α-zinc phosphide, Sb-on-Zn substitution (SbZn) (site 3 of 3), 1 of 24 replaced by r²SCAN → lattice constant a 8.073 Å, unit-cell parameter c 11.51 Å, avg. dopant–NN distance (3 neighbors) 2.662 Å, change in average atomic volume 2.575 %